First-principles data

NiAs-type aluminum arsenide, $\mathrm{Ni_{Al}}$, 1 in 18 by r2SCAN => lattice constant a 3.753 Å, c-axis lattice parameter 5.866 Å, average of the 6 shortest interatomic distances from the doping site 2.559 Å, per-atom volume change ΔV/V$_0$ -1.060 %
tungsten trioxide (space group No. 113), $\mathrm{Li_{W}}$, 1 in 8 by r2SCAN => lattice constant a 7.729 Å, c-axis lattice parameter 3.708 Å, average of the 6 shortest interatomic distances from the doping site 2.192 Å, per-atom volume change ΔV/V$_0$ -0.695 %
Ba$_2$CaAl$_2$As$_4$ (space group No. 2), $\mathrm{Sn_{Al}}$, 1 in 8 by r2SCAN => lattice constant a 4.223 Å, lattice parameter b 7.776 Å, c-axis lattice parameter 8.268 Å, average of the 4 shortest interatomic distances from the doping site 2.707 Å, per-atom volume change ΔV/V$_0$ 1.362 %
beta-GaS (space group P63/mmc), Ni substituting for S, 1 in 16 by r2SCAN+rVV10 => lattice constant a 3.572 Å, c-axis lattice parameter 14.84 Å, average of the 3 shortest interatomic distances from the doping site 2.380 Å, per-atom volume change ΔV/V$_0$ -4.817 %
La2O3 (space group C2/m), N substituting for O (6-fold site), under -1% of biaxial strain in the (11-20) plane, 1 in 18 by PBEsol => lattice constant a 6.695 Å, lattice parameter b 3.965 Å, c-axis lattice parameter 5.976 Å, average of the 6 shortest interatomic distances from the doping site 2.719 Å, per-atom volume change ΔV/V$_0$ 0.511 %
YScSn (space group No. 129) by r2SCAN => lattice constant a 4.418 Å, c-axis lattice parameter 8.155 Å
Ga$_5$BAs$_6$ (space group No. 8) by r2SCAN => lattice constant a 20.28 Å, lattice parameter b 3.907 Å, c-axis lattice parameter 6.782 Å
Cu2SiS3 (space group Cm), Se substituting for S (next to 3 Cu and 1 Si), 1 in 18 by r2SCAN => lattice constant a 6.372 Å, lattice parameter b 10.95 Å, c-axis lattice parameter 6.057 Å, average of the 4 shortest interatomic distances from the doping site 2.361 Å, per-atom volume change ΔV/V$_0$ 0.952 %